* NdGaO3(100)/Xe(110) interface: r2SCAN+rVV10 with HSE06 band edges (remark: 4f levels left out) band offset VBM(film) − VBM(substrate) 0.86 eV, band offset CBM(film) − CBM(substrate) -0.43 eV
* Pa-3 SrN2O6(100) on Fm-3m CdO(100): r2SCAN+rVV10 with HSE06 band edges band offset VBM(film) − VBM(substrate) -3.74 eV, band offset CBM(film) − CBM(substrate) 1.16 eV
* SeO2(100)/SrCO3(100) interface: r2SCAN+rVV10 with HSE06 band edges band offset VBM(film) − VBM(substrate) -1.10 eV, band offset CBM(film) − CBM(substrate) -2.48 eV
* P42/nmc ZrO2(100) on P21/c Sr2B2O5(101): r2SCAN+rVV10 with HSE06 band edges band offset VBM(film) − VBM(substrate) 0.48 eV, band offset CBM(film) − CBM(substrate) 0.01 eV